{"compound": "Mo₂CrMn", "space_group": "Fm3̄m", "method": "HSE", "calculated band gap Eg [eV]": 0.00}